Simulation summary

Compound, System, Functional, Remark, Result
(101)-oriented alpha-cristobalite SiO₂ with 4.9 Q3 Si-OH surface sites per nm², "band of the wag of SiH2 bonded to I and O (mixed with the bend of OH bonded to Si; one mode per cell) at the reacting site before the step O-SiH2I* + H2O → O-SiH2(OH)* + HI (earlier: SiH2I2 binds at O-H and loses I as HI), cell area 1.6 nm²", r2SCAN+rVV10, not checked against measurements, "infrared intensity (per cell, field normal to the surface) 41 km/mol"
clean Si(001)-2×1, "band of the Ge-H stretch of GeH2 bonded to Ge (one mode per cell) at the reacting site after the step Ge2H6(g) → Ge2H5* + H* (at the two atoms of one dimer (bare Ge and bare Ge)), 2.4 nm² cell", PBEsol, "not checked against measurements; the product may have lower forms; rough, from few k-points", "infrared intensity (per cell, summed over both in-plane directions) 84 km/mol"
β-Si3N4(0001) with 6.0 NH2 and 6.0 NH per nm², "band of the twist of NH2 bonded to Hf and Si (mixed with the N-N stretch of NH2 bonded to Hf and N; wag of NH2 bonded to Hf and N; the higher in wavenumber of 2 such; 2 modes per cell) at the reacting site after the step N-HfCl3* + N2H4 → N-HfCl2(NHNH2)* + HCl (earlier: HfCl4 binds at N-H and loses Cl as HCl), 1.5 nm² cell", PBEsol, not checked against measurements; the product may have lower forms, "infrared intensity (per cell, field normal to the surface) 2.3 km/mol"
amorphous InGaZnO4 with 6.9 OH per nm², "band of the antisymmetric Al-C stretch of CH3 bonded to Al (mixed with the skeletal bend at Al bonded to two C and two O; one mode per cell) at the reacting site after the step O-H* + AlMe3 → O-AlMe2* + CH4, 1.2 nm² cell", r2SCAN+rVV10, "not checked against measurements; one small patch, and a learned potential made the glass; the product may have lower forms", "infrared intensity (per cell, field normal to the surface) 5.6 km/mol"